[DFT (PBEsol)] diffusion of the Ni self-interstitial along the (111) twin boundary in MnP-type NiSi (remark: not checked against measurements): ΔE_seg (reference: same defect in bulk NiSi, negative = segregation favored) = -1.21 eV